## vacancy-compensated Er-doped HfO2 (monoclinic, P21/c) with 6.25% Er on cation sites and 1.56% vacancies on O sites, lattice-matched to the polar phase's (111) plane under 0% biaxial strain, own minimum-energy orientation, cation disorder from a single Hf30Er2O63 SQS
r2SCAN+rVV10 results
remark: the monoclinic phase is strongly distorted
effective coordination of Er atoms: 6.5
d_mean(Er), bond length: 2.273 angstrom
effective coordination of Hf atoms: 6.2
d_mean(Hf), bond length: 2.114 angstrom
effective coordination of O atoms: 3.2
d_mean(O), bond length: 2.124 angstrom

## monoclinic (P21/c) ZrO2 with Er on 12.5% of the cation sites and compensating vacancies on 3.12% of the O sites, stress-free, one quasi-random Zr28Er4O62 cell
r2SCAN+rVV10 results
effective coordination of Er atoms: 6.6
d_mean(Er), bond length: 2.269 angstrom
effective coordination of Zr atoms: 6.5
d_mean(Zr), bond length: 2.135 angstrom
effective coordination of O atoms: 3.4
d_mean(O), bond length: 2.147 angstrom

## P42/nmc-phase HfO2 whose cation sites are 12.5% Er and whose O sites are 3.12% vacant, the vacancies compensating the dopant, zero stress, one Hf28Er4O62 special quasirandom structure (SQS)
r2SCAN+rVV10 results
remark: the tetragonal cell is distorted, and is tetragonal only on average
effective coordination of Er atoms: 7.7
d_mean(Er), bond length: 2.323 angstrom
effective coordination of Hf atoms: 6.7
d_mean(Hf), bond length: 2.135 angstrom
effective coordination of O atoms: 3.5
d_mean(O), bond length: 2.153 angstrom

## tetragonal (P42/nmc) ZrO2 with Er on 18.8% of the cation sites and compensating vacancies on 4.69% of the O sites, stress-free, one quasi-random Zr26Er6O61 cell
r2SCAN+rVV10 results
remark: nearer to cubic than to tetragonal
effective coordination of Er atoms: 7.8
d_mean(Er), bond length: 2.314 angstrom
effective coordination of Zr atoms: 6.8
d_mean(Zr), bond length: 2.156 angstrom
effective coordination of O atoms: 3.6
d_mean(O), bond length: 2.180 angstrom

## monoclinic (P21/c) ZrO2 with Er on 6.25% of the cation sites and compensating vacancies on 1.56% of the O sites, clamped to the polar phase's (111) plane at +2% biaxial strain, in its own lowest orientation, one quasi-random Zr30Er2O63 cell
r2SCAN+rVV10 results
effective coordination of Er atoms: 6.8
d_mean(Er), bond length: 2.260 angstrom
effective coordination of Zr atoms: 6.6
d_mean(Zr), bond length: 2.136 angstrom
effective coordination of O atoms: 3.4
d_mean(O), bond length: 2.138 angstrom

## vacancy-compensated Er-doped HfO2 (monoclinic, P21/c) with 6.25% Er on cation sites and 1.56% vacancies on O sites, zero stress, one Hf30Er2O63 special quasirandom structure (SQS)
r2SCAN+rVV10 results
effective coordination of Er atoms: 6.8
d_mean(Er), bond length: 2.256 angstrom
effective coordination of Hf atoms: 6.6
d_mean(Hf), bond length: 2.123 angstrom
effective coordination of O atoms: 3.4
d_mean(O), bond length: 2.129 angstrom

## rutile-structured TiO2 with Er-for-Ti and F-for-O substitutions (1 and 1, respectively, per 8-f.u. supercell), space group Cm, lowest-energy configuration sampled, fully relaxed at zero pressure
r2SCAN+rVV10 results
remark: not checked against measurements
Er-site ECoN: 6
maximum Er displacement from the ideal position: 0.05 angstrom
maximum O displacement from the ideal position: 0.25 angstrom
maximum F displacement from the ideal position: 0.05 angstrom